Calculations on a sheet of AuHO<sub>2</sub> (space group No. 31) (number of layers: 2) with DFT-LDA yield a conduction band minimum below the vacuum level of 5.72 eV. Calculations on CsKO(110) surface (space group No. 216) (9.3-Å-thick slab) with HSE06@PBE yield a conduction band minimum below the vacuum level of 1.03 eV. Calculations on GaAlAs<sub>2</sub>(100) surface (space group No. 31) (10.1-Å-thick slab) with HSE06@PBE yield a conduction band minimum below the vacuum level of 4.09 eV. With PBE+D3(BJ), we obtain for the (0001) surface of hexagonal Na3Sb (space group P63/mmc) (9.5 Å film) a conduction band minimum below the vacuum level of 2.23 eV. When Na3Sb (P63/mmc) is measured, the electron affinity is 2.1 eV. With DFT-LDA, we obtain for a sheet of ZrSnS<sub>4</sub> (space group No. 10) (1L) a conduction band minimum below the vacuum level of 6.57 eV. With DFT (PBE), we obtain for the (100) facet of BaTa<sub>2</sub>O<sub>6</sub> (barium metatantalate) (space group No. 55) (6.1-Å-thick slab) a conduction band minimum below the vacuum level of 2.78 eV. Calculations on magnesium metagermanate ilmenite(0001) surface (4.6-Å-thick slab) with HSE06@PBE yield a conduction band minimum below the vacuum level of 1.57 eV. Calculations on a (010) film of ScInN2 (about 9 Å thick) with LAK yield a conduction band minimum below the vacuum level of 2.38 eV. Calculations on rh-diindium trioxide(0001) surface (7.4-Å-thick slab) with PBE0@PBE yield a conduction band minimum below the vacuum level of 4.62 eV. In the lab, In2O3 (Ia-3) shows an electron affinity of 4.5 eV. Calculations on the (100) surface of In4GaAs5 (space group Imm2) (8.6 Å film) with PBEsol+D3 yield a conduction band minimum below the vacuum level of 3.98 eV. With rev-vdW-DF2, we obtain for a sheet of WMoTe<sub>4</sub> (space group No. 8) (number of layers: 3) (remark: doubtful) a conduction band minimum below the vacuum level of 3.90 eV. With HSE06@PBE, we obtain for Na<sub>3</sub>PN<sub>2</sub>O<sub>6</sub>(010) surface (space group No. 44) (5.2-Å-thick slab) a conduction band minimum below the vacuum level of 2.01 eV. Calculations on the (001) surface of TiGe2O6 (space group C2) (17.6 Å film) with DFT (PBE) yield a conduction band minimum below the vacuum level of 4.22 eV. With revTPSS, we obtain for the (10-10) facet of HfSiO<sub>4</sub> (hafnium(IV) silicate) (space group No. 186) (5.1-Å-thick slab) a conduction band minimum below the vacuum level of 2.79 eV. With DFT (PBE), we obtain for CsReN<sub>2</sub>F<sub>2</sub>(001) surface (space group No. 15) (12.2-Å-thick slab) a conduction band minimum below the vacuum level of 3.44 eV. With DFT-LDA, we obtain for the (11-20) surface of Hg2AsI (space group R3m) (6.7 Å film) a conduction band minimum below the vacuum level of 4.17 eV. With r²SCAN+D3(BJ), we obtain for In<sub>2</sub>PAs(11-20) surface (space group No. 160) (8.6-Å-thick slab) a conduction band minimum below the vacuum level of 4.02 eV. Calculations on the (110) surface of stishovite (SiO2) (space group P42/mnm) (11.9 Å film) with DFT (PBE) yield a conduction band minimum below the vacuum level of 4.05 eV. When SiO2 (phase not stated) is measured, the electron affinity is 0.9 eV. Calculations on Mg<sub>5</sub>S<sub>3</sub>Se<sub>2</sub>(010) surface (space group No. 8) (6.1-Å-thick slab) with DFT (PBEsol) yield a conduction band minimum below the vacuum level of 3.19 eV. With DFT (PBE), we obtain for a neutral W monovacancy in a sheet of WS<sub>2</sub> (tungsten(IV) sulfide) (36-atom supercell) a conduction band minimum below the vacuum level of 5.36 eV. Calculations on Si<sub>2</sub>CGe(100) surface (space group No. 31) (6.9-Å-thick slab) with DFT-LDA yield a conduction band minimum below the vacuum level of 4.69 eV. Calculations on the (110) facet of In<sub>2</sub>Si<sub>2</sub>O<sub>7</sub> (indium pyrosilicate) (space group No. 12) (10.3-Å-thick slab) with HSE06@PBE yield a conduction band minimum below the vacuum level of 4.29 eV. Calculations on the (11-20) surface of delafossite CuGaO2 (space group R-3m) (8.9 Å film) with DFT (r2SCAN) yield a conduction band minimum below the vacuum level of 3.75 eV. Calculations on the (110) facet of Na<sub>2</sub>S (sodium monosulfide) (space group No. 225) (6.8-Å-thick slab) with DFT (PBE) yield a conduction band minimum below the vacuum level of 2.40 eV. Calculations on the (100) surface of HfZrO4 (space group Pmmn) (5.4 Å film) with DFT (PBEsol) yield a conduction band minimum below the vacuum level of 2.15 eV. Calculations on CsYHgSe<sub>3</sub>(110) surface (space group No. 63) (8.1-Å-thick slab) with DFT (r2SCAN) yield a conduction band minimum below the vacuum level of 2.83 eV. Calculations on a sheet of InTe (indium(II) telluride) (space group No. 187) (1L) with SCAN yield a conduction band minimum below the vacuum level of 3.81 eV. Calculations on neutral Bi on the Sb site (site 1 of 3) in a sheet of BiSb<sub>3</sub>Se<sub>6</sub> (20-atom supercell) with DFT (r2SCAN) yield a conduction band minimum below the vacuum level of 4.76 eV. Calculations on 2H-carborundum(10-10) surface (H-terminated 8.0 Å slab) with DFT (r2SCAN) yield a conduction band minimum below the vacuum level of 1.78 eV. With DFT (PBE), we obtain for a (110) film of CdTe (cadmium(II) telluride) (about 12 Å thick, with sulfur in place of the outermost tellurium) a conduction band minimum below the vacuum level of 4.61 eV. With DFT (PBE), we obtain for SnGeSTe(010) surface (space group No. 8) (4.2-Å-thick slab) a conduction band minimum below the vacuum level of 3.79 eV. Calculations on a sheet of PtS<sub>2</sub> (platinum disulphide) (space group No. 164) (number of layers: 2) with optB88-vdW yield a conduction band minimum below the vacuum level of 5.11 eV.